Simulation summary

## Al2Hf5N3(01-18) surface (R-3m)
r²SCAN results
surface formation energy: 1.93 J/m^2

## Li (100)/Co2MnSi (111) interface, coincidence cell 3
r2SCAN+rVV10 results
W_sep: 2.48 J/m^2
shortest distance across the interface: 2.40 Å
Φ(Li) − Φ(Co2MnSi): -2.13 eV

## ZnTe (100)/CuSbS2 (001) interface
r2SCAN+rVV10 results
W_sep: 0.469 J/m^2
shortest distance across the interface: 2.34 Å
interfacial dipole energy: 0.685 eV

## CaO (100)/cubic GeTe (100) interface
r2SCAN+rVV10 results
W_sep: 0.432 J/m^2
shortest distance across the interface: 3.26 Å
interfacial dipole energy: -0.749 eV

## HfSeS/BiOBr van der Waals heterostructure
r2SCAN+rVV10 results
interlayer binding energy: 12.0 meV/Å²
interlayer separation: 3.40 Å
interface dipole potential step: 0.0455 eV

## O solute in Cu at 900 K
r²SCAN results
grain boundary segregation free energy: -0.751 eV
minimum segregation energy: -1.21 eV
ΔV per solute atom: 11.5 Å3

## TmAu (110)/SrCaGe (100) interface
r2SCAN+rVV10 results
remark: this method failed a lab check: work of separation
W_sep: 1.18 J/m^2

## amorphous Al0.6Hf0.4O1.7 on GaN
r2SCAN with hybrid band edges results
remark: a learned potential made the glass; this method failed a lab check: barrier for electrons
conduction band discontinuity (Al0.6Hf0.4O1.7 minus GaN): 2.36 eV

## Cmcm CrB(010) on Im-3m W(110), fit 2
r2SCAN+rVV10 results
W_sep: 6.02 J/m^2
shortest distance across the interface: 2.11 Å
Φ(CrB) − Φ(W): -0.00416 eV

## Au (100)/CuGaO2 (01-12) interface
r2SCAN+rVV10 results
shortest distance across the interface: 2.72 Å
interfacial dipole energy: 0.448 eV

## Pmn21 Ag3PS4(010) on Pmn21 Cu3PSe4(010)
r2SCAN+rVV10 with HSE06 band edges results
hole barrier from Ag3PS4 into Cu3PSe4: -0.836 eV
electron barrier from Cu3PSe4 into Ag3PS4: 0.388 eV

## Al (110)/BaAgP (10-12) interface, coincidence cell 3
r2SCAN+rVV10 results
remark: this method failed a lab check: work of separation
W_sep: 1.22 J/m^2

## Pd (100)/ZnAl2O4 (110) interface
r2SCAN+rVV10 results
shortest distance across the interface: 2.07 Å
interfacial dipole energy: -0.142 eV

## LaS (100) deposited on ScVO4 (110)
r2SCAN+rVV10 with HSE06 band edges results
remark: this method failed a lab check: a barrier's change between two metals on one substrate
Schottky barrier Φn: 0.444 eV
Schottky barrier Φp: 3.70 eV

## Pm-3m K3OI(110) on F-43m InP(110)
r2SCAN+rVV10 results
W_sep: 0.304 J/m^2
shortest distance across the interface: 3.18 Å
interfacial dipole energy: -2.33 eV

## V2B3 (010)/ZnGa2O4 (100) interface
r2SCAN+rVV10 results
shortest distance across the interface: 1.65 Å
interfacial dipole energy: -1.95 eV

## Zn3Mo2O9 (001)/rhombohedral InSe (0001) interface
r2SCAN+rVV10 results
W_sep: 0.322 J/m^2
shortest distance across the interface: 2.86 Å
interfacial dipole energy: 0.530 eV

## Ti3InN (100)/CaCN2 (01-12) interface
r2SCAN+rVV10 results
remark: this method failed a lab check: work of separation
W_sep: 1.14 J/m^2

## SmRh (110)/Te2O5 (001) interface
r2SCAN+rVV10 results
shortest distance across the interface: 2.16 Å
interfacial dipole energy: -2.73 eV

## LaRh (010)/BaO2 (001) interface
r2SCAN+rVV10 results
remark: this method failed a lab check: work of separation
W_sep: 2.67 J/m^2

## R-3m KPrS2(0001) on I41/amd ThSiO4(100)
r2SCAN+rVV10 results
W_sep: 0.256 J/m^2
shortest distance across the interface: 2.69 Å
interfacial dipole energy: -0.738 eV

## TaMoN (001)/Ca (100) interface
r2SCAN+rVV10 results
W_sep: 1.26 J/m^2
shortest distance across the interface: 2.40 Å
Φ(TaMoN) − Φ(Ca): -0.0281 eV

## LaPO4/GaN interface
r²SCAN results
remark: a learned potential made the glass
density of the dielectric: 4.29 g/cm3
gate dielectric optical permittivity ε_opt: 3.01

## PrPt2 (100)/fcc Co (100) interface
r2SCAN+rVV10 results
W_sep: 3.14 J/m^2
shortest distance across the interface: 2.49 Å
Φ(PrPt2) − Φ(Co): -0.249 eV